{"compound": "In4As3P", "space_group": "No. 25", "system": "Mn interstitial defect", "method": "the study of a defect (r2SCAN+rVV10, against HSE06's band edges)", "interstitial formation energy at mid-gap (elemental reference) [eV]": 0.23}
{"compound": "MgHg3Se4", "space_group": "No. 215", "system": "Mn interstitial defect", "method": "the study of a defect (r2SCAN+rVV10, against HSE06's band edges)", "interstitial formation energy at mid-gap (elemental reference) [eV]": -1.42}
{"compound": "cassiterite (SnO2)", "system": "Mn interstitial defect", "method": "the study of a defect (r2SCAN, against HSE06's band edges)", "interstitial formation energy at mid-gap (elemental reference) [eV]": -1.91}
{"compound": "CoSb2-type IrN2", "system": "Ni interstitial defect", "method": "the study of a defect (r2SCAN, against HSE06's band edges)", "interstitial formation energy at mid-gap (elemental reference) [eV]": 6.27}
{"compound": "AgIn3Sb2Te2", "space_group": "No. 115", "system": "Mn interstitial defect", "method": "the study of a defect (r2SCAN+rVV10, against HSE06's band edges)", "interstitial formation energy at mid-gap (elemental reference) [eV]": 0.51}